monoclinic Ti6Si3N2 (space group C2/m) by PET-MAD-S 1.6 (machine-learned potential) => formation enthalpy -0.98 eV per atom
tetragonal Ta4AlGe (space group P4/mcc), point defect Nb_Ta, 1 in every 16 substituted by DFT (LDA) (remark: doubtful: it includes the strain energy of another functional's geometry) => substitution energy E_sub -0.08 eV
monoclinic Sc2ZrS (space group C2/m) by DFT-PBEsol => atomic volume 20.6 Å³ per atom
tetragonal Sc3Pd12Sb (space group P4/mmm), neutral point defect V_Sc (site 1 of 2), 32-atom supercell, referenced to the pure elements by SevenNet-0 (machine-learned potential) => E_f 4.37 eV
cubic V6TeSe (space group Pm-3) by SCAN (remark: doubtful: it includes the strain energy of another functional's geometry) => energy of mixing ΔE_mix (reference states: V3Te and V3Se, both in space group Pm-3n) 23.80 meV atom⁻¹
SrPtSb (space group P-6m2), neutral Sb vacancy, 24-atom cell, from the pure elements by AM05 => E_f 3.08 eV
MnNi3Se4 (space group P-43m), S substituting for Se, 1 in 16 by DFT-HSE06 => substitution energy E_sub -0.30 eV
Mg2LaZn2 (space group I4/mmm), (100) surface, 8.6 Å film by DFT-PBEsol => electronic DOS in a window of about ±0.2 eV centered on the Fermi energy 0.830 states/eV per atom
KNa2YBr6 (space group R3) by PET-MAD-S 1.6 (machine-learned potential) => formation enthalpy -2.10 eV per atom
Y7RuI12 (space group R-3), Sc substituting for Y (6-fold site), 1 in 14 by DFT-PBEsol (remark: doubtful) => substitution energy E_sub 0.40 eV
cubic MgRhPdGa (space group F-43m), neutral point defect Ga_Pd, 32-atom supercell by optB88-vdW => electronic DOS in a window of about ±0.4 eV centered on the Fermi energy 0.428 states/eV per atom
TaRhAl2 (space group P4/mmm), Hf substituting for Ta, 1 in 8 by DFT-r2SCAN => substitution energy E_sub -0.34 eV
hexagonal Y3NiIn2Ga3 (10-10) (space group P-62m), 6.1 Å thin film by HISS (remark: doubtful: it includes the strain energy of another functional's geometry) => γ_surf 1.09 J/m^2
orthorhombic Ni2Co3Cu3Al8 (space group Amm2) by BEEF-vdW (remark: doubtful: it includes the strain energy of another functional's geometry) => energy of mixing ΔE_mix (reference states: NiCu3Al4 and NiCo3Al4, both in space group Cmmm) -1.882 meV atom⁻¹
Ca3Ir4Si4 (space group I-42m), Co substituting for Ir, 1 in 12 by optB88-vdW => electronic DOS in a window of about ±0.4 eV centered on the Fermi energy 0.400 states/eV per atom
Ca2Ga3Al (space group Cm) by PET-OMAD-S (machine-learned potential) => B0 51 GPa
monoclinic InGaS2 (space group Cm), 2D sheet, 2-layer-thick film by HSE06+D3 (remark: doubtful) => valence band maximum below the vacuum level 5.91 eV
tetragonal Ge3N4 (space group I41/amd), point defect Bi_Ge (4-fold site), 1 in every 12 substituted by DFT-HSE06 => calculated energy separation between the highest filled and lowest empty states 0.000 eV
monoclinic NbWS2Te2 (space group Cm) by HSE06+D3(BJ) => calculated band gap Eg 0.00 eV
trigonal SrPtPoO6 (space group P312) by DFT-HSE06 => atomic volume 14.9 Å³ per atom
tetragonal K4OBr2 (space group I4/mmm), neutral point defect H_i, 35-atom supercell by DFT-r2SCAN => greatest distance moved by any host atom 0.454 Å
monoclinic Ca2NbN3 (space group C2/c) by DFT-r2SCAN => unit-cell parameter a 10.36 Å, lattice constant b 6.739 Å, lattice parameter c 5.954 Å, mass per unit volume 3.853 g/cm³, nearest-neighbor distance averaged over all atoms 2.102 Å, angle between the a and c axes of the conventional cell 116.9 °
PtZn3, (100) film, about 8 Å thick, with Co for the outermost Pt by DFT-HSE06 (remark: doubtful) => magnetization M 0.27 Bohr magnetons per atom
Hf3TaSiGe (space group Aem2) by DFT-PBEsol => B0 163 GPa